Computed values

According to r2SCAN shifted to the HSE06 gap, BaPbSi2O6 [Cmcm, orthorhombic] has a RI at 589 nm (along a) of 1.81, a refractive index along the b axis at 589 nm of 1.78 and a refractive index n in the crystallographic c direction at λ = 589 nm of 1.81.

At the r2SCAN shifted to the HSE06 gap level, Na3Sr2TaS6 [C2/m, monoclinic] shows a refractive index n for 589 nm light polarised at 33° to the c axis of 2.52, a refractive index along the b axis at 589 nm of 2.58 and a 589 nm refractive index along an indicatrix axis inclined at 13° to a of 2.61.

According to r2SCAN shifted to the HSE06 gap, Na3Ce2PrS6 [C2/m, monoclinic] has an index of refraction at 589 nm for light polarized perpendicular to the ab-plane of 2.05, a refractive index along the b axis at 589 nm of 2.18 and a RI at 589 nm (along a) of 2.18.

According to r2SCAN+U shifted to the HSE06 gap, Co2FeF6 [P42/mnm] has an ordinary index no at 589 nm (E ⊥ c) of 1.55 and a refractive index n in the crystallographic c direction at λ = 589 nm of 1.57.